Calculated properties

Task: estimate the HSE06 hybrid DFT result for the point defect Mo_i in diamond cubic elemental silicon (most stable configuration of each charge state).
Answer: isotropic elastic dipole in charge state 0 (positive for lattice expansion) 1.7 eV

Task: estimate the DD-r²SCAN result for the point defect Mg_Ga in zinc-blende gallium(III) arsenide (most stable configuration of each charge state).
Answer: isotropic elastic dipole in charge state -1 with the Fermi level at the VBM (positive for lattice expansion) 3.3 eV

Q: What does r2SCAN meta-GGA give for the point defect Cr_Si in 3C-carborundum [F-43m, no. 216] (most stable configuration of each charge state) (remark: not checked against measurements)?
A: The isotropic elastic dipole in charge state 0 (positive for lattice expansion) is 4.1 eV.

Task: estimate the r2SCAN meta-GGA result for the point defect Na_C in diamond (carbon) (most stable configuration of each charge state).
Answer: isotropic elastic dipole in charge state 0 (positive for lattice expansion) 29.6 eV

Q: What does r2SCAN meta-GGA give for the point defect B_C in rock-salt titanium monocarbide (remark: not checked against measurements)?
A: The elastic dipole P, with Pij = P δij (positive for expansion of the host) is 3.9 eV.

Task: estimate the RPBE result for the point defect Mo_Al in alpha-aluminium (remark: the same calculation in PBEsol missed its lab check).
Answer: elastic dipole P, with Pij = P δij (positive for expansion of the host) -2.5 eV

Task: estimate the r2SCAN meta-GGA result for the point defect Ni_Ag in fcc elemental silver (remark: the same calculation in PBEsol missed its lab check).
Answer: elastic dipole P, with Pij = P δij (positive for expansion of the host) -4.7 eV

Task: estimate the RPBE result for the point defect Co_Al in β-nickel monoaluminide (remark: not checked against measurements).
Answer: elastic dipole P, with Pij = P δij (positive for expansion of the host) -2.2 eV

Task: estimate the RPBE result for the point defect Au_Mo in bcc molybdenum (remark: the same calculation in PBEsol missed its lab check).
Answer: elastic dipole P, with Pij = P δij (positive for expansion of the host) 3.1 eV

Q: What does RPBE give for the point defect B_N in rock-salt titanium mononitride [Fm-3m, no. 225] (remark: not checked against measurements)?
A: The elastic dipole P, with Pij = P δij (positive for expansion of the host) is 5.3 eV.

Task: estimate the DD-r²SCAN result for the point defect Pb_Mg in magnesia [Fm-3m, no. 225] (most stable configuration of each charge state) (remark: not checked against measurements).
Answer: isotropic elastic dipole in charge state 0 (positive for lattice expansion) 22.7 eV

Task: estimate the r2SCAN meta-GGA result for the point defect Li_Ga in 3C-gallium(III) phosphide (most stable configuration of each charge state) (remark: not checked against measurements).
Answer: isotropic elastic dipole in charge state -2 with the Fermi level at the VBM (positive for lattice expansion) 0.0 eV

Task: estimate the DD-r²SCAN result for the point defect Cu_i in germanium-I (most stable configuration of each charge state).
Answer: isotropic elastic dipole in charge state +1 with the Fermi level at the VBM (positive for lattice expansion) 4.3 eV

Task: estimate the r2SCAN meta-GGA result for the point defect Pd_Al in CsCl-type ruthenium monoaluminide (remark: not checked against measurements).
Answer: elastic dipole P, with Pij = P δij (positive for expansion of the host) 3.7 eV

Task: estimate the DFT (PBEsol) result for the point defect W_Ni in fcc nickel (remark: the same calculation in RPBE missed its lab check).
Answer: elastic dipole P, with Pij = P δij (positive for expansion of the host) 6.6 eV

Task: estimate the r2SCAN meta-GGA result for the point defect Al_Si in fluorite-type cobalt disilicide [Fm-3m, no. 225] (remark: not checked against measurements).
Answer: elastic dipole P, with Pij = P δij (positive for expansion of the host) 3.9 eV

Task: estimate the DFT (PBEsol) result for the point defect Cd_Ta in bcc tantalum metal (remark: this method missed its lab check).
Answer: elastic dipole P, with Pij = P δij (positive for expansion of the host) 2.0 eV

Q: What does RPBE give for the point defect Cu_Rh in fcc metallic rhodium (remark: the same calculation in PBEsol missed its lab check)?
A: The elastic dipole P, with Pij = P δij (positive for expansion of the host) is -1.9 eV.

Task: estimate the DD-r²SCAN result for the point defect N_S in zinc-blende ZnS (most stable configuration of each charge state) (remark: not checked against measurements).
Answer: isotropic elastic dipole in charge state -1 with the Fermi level at the VBM (positive for lattice expansion) -9.8 eV

Q: What does RPBE give for the point defect Ta_W in wolfram [Im-3m, no. 229] (remark: the same calculation in PBEsol missed its lab check)?
A: The elastic dipole P, with Pij = P δij (positive for expansion of the host) is 3.2 eV.

Task: estimate the RPBE result for Mn on Ta's site in rock-salt TaC [Fm-3m] (remark: not checked against measurements).
Answer: elastic dipole P, with Pij = P δij (positive for expansion of the host) -4.0 eV

Task: estimate the DFT (PBEsol) result for the point defect Sn_Fe in ferrite (elemental iron) (remark: the same calculation in RPBE missed its lab check).
Answer: elastic dipole P, with Pij = P δij (positive for expansion of the host) 12.2 eV

Task: estimate the HSE06 hybrid DFT result for the point defect Zn_i in zinc-blende SiGe (alloy with ordered site occupancies, energetically preferred defect structure taken separately for each charge) (remark: not checked against measurements).
Answer: isotropic elastic dipole in charge state +2 with the Fermi level at the VBM (positive for lattice expansion) 7.4 eV

Q: What does DFT (PBEsol) give for interstitial Si in zinc-blende InP [F-43m] (in the lowest form on its migration path) (remark: a rival form or path lies close; the same calculation in r2SCAN missed its lab check)?
A: The isotropic elastic dipole in charge state +2 with the Fermi level at the VBM (positive for lattice expansion) is 9.0 eV.